First-principles data

When an extra Fe atom in amorphous SiO2 (Fermi level at mid-gap) is calculated with DFT (r2SCAN) (remark: not checked against measurements; a learned potential made the glass), the thermodynamically stable charge state is 1 e.
We ran PBEsol on r2SCAN geometries on an extra Cs atom in hydrogenated amorphous silicon carbonitride (SiCN:H) with 39% H (Fermi level at mid-gap) (remark: not checked against measurements; the glass is a bond-switching model) and found that its thermodynamically stable charge state is 1 e.
When an extra Cu atom in amorphous HfSiO4 (Fermi level at mid-gap) is calculated with r2SCAN+rVV10 on r2SCAN geometries (remark: not checked against measurements; a learned potential made the glass), the thermodynamically stable charge state is 1 e.
When Sn on Si's site at the Lomer edge dislocation in Si in Fd$\bar{3}$m (Burgers vector 1/2⟨110⟩, line along ⟨110⟩, glide plane (001), core structure: 5/7 ring, one defect per 15.4 Å of line) is calculated with HSE06 on r2SCAN geometries (remark: not checked against measurements; the crystal between the cell's cores is strongly sheared), the stable q (core site, E$_F$ − E$_V$ = E$_g$/2) is 0.00 e and the ground-state charge of the defect in bulk material away from the dislocation, E$_F$ at the middle of the band gap is 0.00 e.
When an additional yttrium atom in the amorphous SiO$_2$ matrix (E$_F$ = E$_g$/2 above the VBM) is calculated with DD-PBE0 on r2SCAN geometries (remark: not checked against measurements; a learned potential made the glass), the thermodynamically stable charge state is 1 e.
We ran DFT (r2SCAN) on an additional aluminum atom in an amorphous SiOCN matrix containing 11% hydrogen (E$_F$ = E$_g$/2 above the VBM) (remark: not checked against measurements; the glass is a bond-switching model) and found that its thermodynamically stable charge state is 1 e.
We ran DFT (r2SCAN) on an extra K atom in OSG (SiCOH) in which one quarter of the bridges are CH$_2$ (E$_F$ = E$_g$/2 above the VBM) (remark: not checked against measurements; the glass is a bond-switching model) and found that its thermodynamically stable charge state is 1 e.
We ran HSE06 on r2SCAN geometries on an additional sodium atom in an amorphous SiOCN matrix containing 11% hydrogen (E$_F$ = E$_g$/2 above the VBM) (remark: not checked against measurements; the glass is a bond-switching model) and found that its thermodynamically stable charge state is 1 e.
When interstitial Li in low-density vitreous SiO$_2$ (E$_F$ = E$_g$/2 above the VBM) is calculated with r2SCAN+rVV10 on r2SCAN geometries (remark: not checked against measurements; the glass is a bond-switching model), the thermodynamically stable charge state is 1 e.
When interstitial H at the Si core of the basal 30° Shockley partial in CSi in P6$_3$mc (4H polytype, Burgers vector 1/3⟨1-100⟩, line along ⟨11-20⟩, glide plane (0001), core structure: glide set, with its core atoms paired along the line, one defect per 12.3 Å of line) is calculated with HSE06 on r2SCAN geometries (remark: not checked against measurements), the stable q (core site, E$_F$ − E$_V$ = E$_g$/2) is 1 e, the ground-state charge of the defect in bulk material away from the dislocation, E$_F$ at the middle of the band gap is 1 e, the Fermi level above the bulk VBM at which the defect at the core changes between charge states +1 and -1 is 2.34 eV and the Fermi level above the bulk VBM at which the defect in the bulk changes between charge states +1 and -1 is 1.77 eV.
We ran HSE06 on r2SCAN geometries on an additional magnesium atom in the amorphous MgAl$_2$O$_4$ matrix (E$_F$ = E$_g$/2 above the VBM) (remark: not checked against measurements; a learned potential made the glass) and found that its thermodynamically stable charge state is 2 e.
When normal-density amorphous SiO$_2$ prepared by bond switching with a single Al interstitial (E$_F$ = E$_g$/2 above the VBM) is calculated with DFT (r2SCAN) (remark: not checked against measurements; the glass is a bond-switching model), the thermodynamically stable charge state is 1 e.
We ran PBEsol on r2SCAN geometries on an additional nickel atom in the amorphous CaMgSi$_2$O$_6$ matrix (E$_F$ = E$_g$/2 above the VBM) (remark: not checked against measurements; a learned potential made the glass) and found that its thermodynamically stable charge state is 1 e.
We ran HSE06 on r2SCAN geometries on Zn on Ga's site at the As core of the 30° Shockley partial in AsGa in F$\bar{4}$3m (Burgers vector 1/6⟨112⟩, line along ⟨110⟩, glide plane (111), core structure: glide set, with its core atoms paired along the line, one defect per 16.0 Å of line) (remark: not checked against measurements) and found that its stable q (core site, E$_F$ − E$_V$ = E$_g$/2) is -1 e and its ground-state charge of the defect in bulk material away from the dislocation, E$_F$ at the middle of the band gap is -1 e.
When an additional molybdenum atom in the amorphous TiO$_2$ matrix (E$_F$ = E$_g$/2 above the VBM) is calculated with DD-PBE0 on r2SCAN geometries (remark: not checked against measurements; a learned potential made the glass), the thermodynamically stable charge state is 6 e.
When an additional beryllium atom in the amorphous Al$_2$O$_3$ matrix (E$_F$ = E$_g$/2 above the VBM) is calculated with r2SCAN+rVV10 on r2SCAN geometries (remark: not checked against measurements; a learned potential made the glass), the thermodynamically stable charge state is 2 e.